Calculated properties

[transition-state theory on HSE06-D3(BJ)//r²SCAN+rVV10] amorphous Al₂O₃ surface bearing 7.2 OH groups per nm², reaction O-H* + InMe3 → O-InMe2* + CH4 (InMe3 = trimethylindium) at a full inhibitor layer of aniline (bound by aniline + OH* → C6H6N* + H2O; 4.5 per nm²), 1.11 nm² supercell, gas pressure 10 Pa (remark: not checked against measurements; one patch of a glass that a learned potential made; the slab has a lower form; with estimated vibrations): log10(r_net / s⁻¹) per site at 150 °C, competing reactions neglected = -15.7, log10(r_net / s⁻¹) per site at 250 °C, competing reactions neglected = -13.4, log10(r_net / s⁻¹) per site at 350 °C, competing reactions neglected = -11.7
[transition-state theory on r²SCAN+rVV10] bare cubic TaN(100), distorted, tetrakis(dimethylamido)hafnium adsorbed on a full inhibitor layer of bis(dimethylamino)dimethylsilane (bound by SiMe2(NMe2)2 → SiC4H12N* + C2H6N*; 1.3 per nm²), less one molecule per cell,, 1.54 nm² supercell, gas pressure 10 Pa (remark: not checked against measurements; its electronic state is in doubt; the ideal slab's distortion is peculiar to this cell; with estimated vibrations): log10 θ_eq of the intact molecule at 250 °C, neglecting reactions = 0.0